Calculated properties

At the HSE06 hybrid DFT level, oxygen vacancy with incorporated nitrogen near the interface between amorphous HfO2 and the amorphous In2O3 beneath it (within non-crystalline In2O3, 6.5 Å from interface no. 1) (remark: one site in one model; a lower structure may be missing; the defect moves or rebonds away from this site; includes a wider rearrangement of the stack; an unsure charge correction; its depth differs with its charge; not checked against measurements) shows a binding energy (positive if bound) relative to a free N atom (Fermi level at the VBM of amorphous In2O3) of 12.18 eV, a binding energy (positive if bound) relative to a free N atom (Fermi level at mid-gap of amorphous In2O3) of 9.13 eV and a binding energy (positive if bound) relative to a free N atom (Fermi level at the CBM of amorphous In2O3) of 6.07 eV.
At the HISS level, oxygen vacancy with incorporated nitrogen near the interface between amorphous HfO2 and the amorphous SiO2 beneath it (within non-crystalline HfO2, 1.2 Å from interface no. 1) (remark: one site in one model; not checked against measurements) shows a binding energy (positive if bound) relative to a free N atom (charge 0 before and after) of 5.97 eV and a binding energy (positive if bound) relative to a free N atom (Fermi level at the CBM of amorphous HfO2) of 9.70 eV.
According to r2SCAN meta-GGA, an O vacancy with extra N near the Si(001)/SiO2 interface, model 3 (within non-crystalline SiO2, 0.4 Å from interface no. 1) (remark: one site in one model; the defect moves or rebonds away from this site; its rebonding leaves an atom further out short of a bond; not checked against measurements) has a binding energy (positive if bound) relative to a free N atom (charge 0 before and after) of 6.43 eV and a binding energy (positive if bound) relative to a free N atom (Fermi level at the CBM of Si) of 6.43 eV.
At the r2SCAN meta-GGA level, oxygen vacancy with incorporated nitrogen near the interface between amorphous Al2O3 and the amorphous InGa3Zn2O8 beneath it (within non-crystalline Al2O3, 5.2 Å from interface no. 1) (remark: one site in one model; a lower structure may be missing; includes a wider rearrangement of the stack; not checked against measurements) shows a binding energy (positive if bound) relative to a free N atom (charge +2 before and after) of 2.30 eV.